Calculated properties

At the transition-state theory on r²SCAN+rVV10 level, the reaction B-N + HF → B-F + H-N of one molecule with one B-N bond in sp²-bonded amorphous phase of BN (attack on the B of an BN3 unit at one 1.48 Å bond chosen for a low saddle point, leaving N shared by 3 B at 102° and 143° to that bond) (remark: not checked against measurements; the glass is a bond-switching model; the highest of 2 saddles; the H passes by way of another atom; no tunnelling or back reaction) shows a log10 of the frequency factor in s⁻¹ at 25 °C, zero-point term included of 12.5, a log10 of the rate constant in s⁻¹ from the pre-reaction complex at 400 °C of 11.8, a reaction rate per bond at 400 °C in equilibrium with a gas reservoir at 1 bar (log10 of the value in s⁻¹) of 9.0, a log10 of the frequency factor in s⁻¹ at 400 °C, zero-point term included of 12.2, a log10 of the rate constant in s⁻¹ from the pre-reaction complex at 900 °C of 11.8 and a reaction rate per bond at 900 °C in equilibrium with a gas reservoir at 1 bar (log10 of the value in s⁻¹) of 7.5.